Simulation summary

Na2TiTeO6 in R3, -1.6% biaxial strain in the (0001) plane by M05 → theoretical smallest direct gap 5.680 eV
Ca<sub>3</sub>AgIn<sub>2</sub> in P4/mmm by MACE-MPA-0 (machine-learned potential) → volume 27.9 Å³ per atom
In<sub>2</sub>Te in C2/m, -3% (001) biaxial strain by PBEsol → longest distance from In to its first shell of neighbours 3.536 Å
TiZn<sub>2</sub>Sb in I-4m2, using the ZrZn<sub>2</sub>Sb cell parameters by rSCAN → density of states within about 0.2 eV of the Fermi level 0.514 states/eV per atom, mean Fermi velocity 3.837 10⁵ m/s